Calculated properties

Formula, Symmetry, Case, Method, Remark, Result
Ta3Tc, P4/mmm, (101) surface, r2SCAN meta-GGA, -, γ_surf 3.1 J/m^2
Ca4RuSi (calcium ruthenium silicide), P4/nmm, "wavelength: 633, thickness: 10", DFT (PBEsol), -, CIE b* 10; C* value in CIELAB colour space 10; fraction of incident solar radiation absorbed by a flat surface 42 %; luminous transmittance in daylight (10 nm film) 53 %; hyperbolic bandwidth 0.00 eV; reflectance difference between polarizations at 633 nm 11 points
BaSrZr2SeS5, P2_1/m, -, "r2SCANh, of the electrons alone, at long wavelengths", -, refractive index anisotropy (Δn) 0.236; n 2.545
TaNbO4 (tantalum niobium oxide), Cmmm, -, r2SCAN meta-GGA, -, mean atomic volume 12 Å3/atom
ZrTeSe2, P21/m, -, r2SCAN+rVV10, -, bulk modulus B0 22 GPa
Mn2NSe, Cmcm, -, r2SCAN meta-GGA, -, theoretical density 5.08 g/cm³; formation energy with respect to competing phases 103 meV atom⁻¹; cohesive energy 4.10 eV atom⁻¹; Fermi-level density of states 0.23 per eV per atom
tetragonal Fe3B, I-4, -, G0W0 from PBEsol, -, "G0W0/PBEsol hot-electron lifetime at 2 eV 2.9 fs; electron λ_inel (2 eV, G₀W₀ on PBEsol) 0.4 nm; electron λ_inel (5 eV, G₀W₀ on PBEsol) 0.3 nm; G0W0/PBEsol hot-hole lifetime at 2 eV 3.0 fs; PBEsol+G₀W₀ inelastic mean free path (IMFP) of 2 eV holes 0.2 nm; IMFP of majority-spin electrons relative to minority-spin electrons at 2 eV (single-shot GW, PBEsol orbitals) 9.4"
Ti3B2N2, R-3m, -, r2SCAN meta-GGA, -, bulk modulus B0 279 GPa
BeInAlS4 (beryllium indium aluminum sulfide), I-4, -, r2SCAN+rVV10, -, formation enthalpy -1.0 eV atom⁻¹
MgZnAl2Sb2Te2, P2_1, -, r2SCAN meta-GGA, -, formation enthalpy -0.5 eV atom⁻¹
Bi2Ta3Te5, I-43m, (110) surface, r2SCAN+rVV10, may be polar, γ_surf 0.9 J/m^2
AgGaGe2AsP3, P1, -, r2SCAN meta-GGA, -, theoretical density 4.78 g/cm³; formation energy with respect to competing phases 44 meV atom⁻¹; cohesive energy 3.44 eV atom⁻¹